Simulation summary

hydroxylated α-Al$_{2}$O$_{3}$(0001) (15.3 bridging OH/nm²), surface O atom (bonded to 2 Al, and to Mo of the adsorbate; accepting an H bond from O; 0.1 Å above the adsorbate-free surface's top heavy atom) beside the adsorbed product of the step O-H* + Mo(NtBu)2(NMe2)2 → O-Mo(NtBu)2(NMe2)* + HNMe2, adsorbate coverage of 0.73 per nm² / r2SCAN+rVV10 (remark: the product may have lower forms) / length of the shortest oxygen–aluminum bond: 1.85 Å / length of the longest oxygen–aluminum bond: 2.00 Å / length of the O-Mo bond to the adsorbed species: 1.90 Å / H···A distance as acceptor A in O–H···A: 2.23 Å